When Sr2Ti2As2OF2 (space group I4/mmm, No. 139) is calculated with r2SCAN meta-GGA, the rigidity modulus is 49 GPa and the tensile modulus is 122 GPa.
When La2Rh2Sn (space group P4/mbm, No. 127) is calculated with r2SCAN meta-GGA, the magnetization M is 0.00 μB per atom.
We ran r2SCAN+rVV10 on Cu3AsTe4 (space group I-42m, No. 121) and found that its magnetization M is 0.00 μB per atom.
We ran r2SCAN meta-GGA on Fe6GaAl (space group Cmmm) and found that its formation energy from the elements is -0.15 eV per atom.